Computed values

formula; symmetry; method; remark; formation energy [eV atom⁻¹]
Pd₂Ba₂SeS₃; Ima2; hybrid DFT (HSE06); -; -1.43
Al₄CuIr₂; R3̄m; mBEEF; doubtful: it includes the strain energy of another functional's geometry; -0.80
Ga4SeS3; Cmmm; DFT (r2SCAN); -; -0.41
CuIrS₄; Cmmm; N12; -; 0.15
C₂H₄FNO; P1̄; r²SCAN+D3(BJ); -; -0.68
Ti8SiC3; R-3m; SevenNet-l3i5 (machine-learned potential); -; -0.52
Pd₃Ir₃Fe; Cm; PET-OMat-S (machine-learned potential); not the ground state; 0.05
Hf3Zr2N5; C2/m; PET-OMAD-S (machine-learned potential); -; -1.96
Pt₃Zn₂; R3̄m; RPA@r²SCAN; -; -0.21
AgNi₃Fe; Cmcm; vdW-DF; doubtful: it includes the strain energy of another functional's geometry; 0.23
ZnRh₅Ni₄; P4/mmm; DFT (r2SCAN); -; 0.04
GaAl₂InP₃Sb; Imm2; hybrid DFT (HSE06); -; -0.41